Formula  System  Method  Remark  Result
amorphous indium-gallium oxide (1:2 In:Ga)  hydroxyl's O at interstitial H (charge +1)  HSE06 ΔSCF on r2SCAN geometries  a learned potential made the glass; some sites include a lasting rearrangement of the glass  O 1s binding energy shift scatter (1σ, 8 sites) 0.33 eV
amorphous Ga-Zn oxide (Ga:Zn = 1:5)  O atom (of those within 4 Å) whose 1s level changes most at an O vacancy holding one H (charge +1)  r2SCAN ΔSCF  not checked against measurements; a learned potential made the glass; some sites include a lasting rearrangement of the glass  O 1s binding energy shift scatter (1σ, 6 sites) 0.56 eV
amorphous InGaZnO_x (In/Ga/Zn molar ratio 5/1/3)  O atom (of those within 4 Å) whose 1s level changes most at interstitial H (charge -1)  HSE06 ΔSCF on r2SCAN geometries  not checked against measurements; a learned potential made the glass; some sites include a lasting rearrangement of the glass; most sites probably have a lower form  O 1s binding energy shift scatter (1σ, 16 sites) 0.38 eV
amorphous InGaZnO4 of low density (5.24 g/cm³)  hydroxyl's O at an O vacancy holding two H (charge +2)  HSE06 ΔSCF on r2SCAN geometries  a learned potential made the glass; some sites include a lasting rearrangement of the glass  O 1s binding energy shift scatter (1σ, 8 sites) 0.53 eV
amorphous gallium-zinc oxide (1:2 Ga:Zn)  O atom (of those within 4 Å) whose 1s level changes most at an O vacancy (charge +2)  r2SCAN ΔSCF  not checked against measurements; a learned potential made the glass; most sites include a lasting rearrangement of the glass  O 1s binding energy shift scatter (1σ, 7 sites) 0.42 eV
amorphous In-Ga-Zn oxide (In:Ga:Zn = 3:2:1)  O atom (of those within 4 Å) whose 1s level changes most at an O vacancy holding one H (charge +1)  LAK ΔSCF on r2SCAN geometries  not checked against measurements; a learned potential made the glass; some sites include a lasting rearrangement of the glass  O 1s binding energy shift scatter (1σ, 6 sites) 0.65 eV
In2O3 in the amorphous phase  hydroxyl's O at interstitial H (charge +1)  HSE06 ΔSCF on r2SCAN geometries  a learned potential made the glass; some sites aren't minima in HSE06; some sites include a lasting rearrangement of the glass  O 1s binding energy shift scatter (1σ, 16 sites) 0.41 eV
amorphous InGaZnO_x (In/Ga/Zn molar ratio 2/2/1)  hydroxyl's O at interstitial H (charge +1)  r2SCAN ΔSCF  a learned potential made the glass; some sites include a lasting rearrangement of the glass  O 1s binding energy shift scatter (1σ, 32 sites) 0.36 eV